DFT results

* bare Mo(110), C atom (in C6H18HfN3; bonded to 3 H and N; C-N 1.45 Å) of the adsorbed product of the step Hf(NMe2)4 → Hf(NMe2)3* + NMe2*, coverage 0.89 per nm²: r2SCAN+rVV10 (remark: the product may have lower forms) shortest C–H bond 1.09 Å, distance from C to its farthest bonded H neighbor 1.10 Å, height h above the top non-H atom of the adsorbate-free slab 4.2 Å
* bare Si(100), with buckled dimers (p(2×2)), C atom (in C2H6N; bonded to 3 H and N; one of 2 alike) of reacted SiH3(NMe2) (split into SiH3 (on Si) and C2H6N (on Si)), coverage 0.85 per nm²: r2SCAN+rVV10 (remark: other products may be lower) shortest C–H bond 1.09 Å, distance from C to its farthest bonded H neighbor 1.10 Å, C-N bond distance 1.45 Å, height h above the top non-H atom of the adsorbate-free slab 2.2 Å
* pristine W(110), C atom (in C8H22MoN4; bonded to 2 H and N, and to 3 W of the surface; one of 2 alike) of reacted Mo(NMe2)4 (split into C8H22MoN4 (on W) and 2 × H (on W)), coverage 0.88 per nm²: r2SCAN+rVV10 (remark: other products may be lower) shortest C–H bond 1.11 Å, distance from C to its farthest bonded H neighbor 1.13 Å, C-N bond distance 1.44 Å, distance from C to the nearest surface W atom 2.31 Å, distance from C to the farthest surface W atom bonded to it 2.48 Å, height h above the top non-H atom of the adsorbate-free slab 1.8 Å
* gaseous butanol (BuOH), C atom (bonded to 2 H and 2 C; C-C 1.52 Å), isolated molecule: r2SCAN+rVV10 shortest C–H bond 1.09 Å, distance from C to its farthest bonded H neighbor 1.10 Å
* 0.25 ML O(hcp)/Ru(0001)-(2×2), C atom (bonded to 2 H and 2 C; one of 2 alike) of intact adsorbed trimethyl(pyrrolidino)silane, coverage 0.99 per nm²: r2SCAN+rVV10 shortest C–H bond 1.09 Å, distance from C to its farthest bonded H neighbor 1.10 Å, minimum bond distance r_min(C–C) 1.53 Å, longest C–C bond length 1.54 Å, height h above the top non-H atom of the adsorbate-free slab 2.6 Å
* a-Al₂O₃ (7.2 OH/nm²), C atom (in C10H31N5Ta; bonded to 3 H and N; one of 10 alike) of reacted Ta(NMe2)5 (turned into C10H31N5Ta (with H from the slab, on O)), coverage 0.45 per nm²: r2SCAN+rVV10 (remark: one small patch, and a learned potential made the glass; the surface is metastable, as it has a lower form; other products may be lower) shortest C–H bond 1.09 Å, distance from C to its farthest bonded H neighbor 1.10 Å, C-N bond distance 1.45 Å, height h above the top non-H atom of the adsorbate-free slab 2.4 Å
* pristine Ir(111), C atom (in C2H5Zn; bonded to 3 H and C) of reacted ZnEt2 (split into C2H5Zn (on Ir) and C2H5 (on Ir)), coverage 0.98 per nm²: r2SCAN+rVV10 (remark: other products may be lower) shortest C–H bond 1.09 Å, distance from C to its farthest bonded H neighbor 1.10 Å, interatomic distance between bonded C atoms 1.53 Å, height h above the top non-H atom of the adsorbate-free slab 3.9 Å
* a-HfO₂ (6.7 OH/nm²), C atom (bonded to 3 H and C; one of 2 alike) of intact adsorbed acetylacetone (enol), coverage 0.84 per nm²: r2SCAN+rVV10 (remark: one small patch, and a learned potential made the glass) shortest C–H bond 1.09 Å, distance from C to its farthest bonded H neighbor 1.10 Å, interatomic distance between bonded C atoms 1.49 Å, height h above the top non-H atom of the adsorbate-free slab -0.4 Å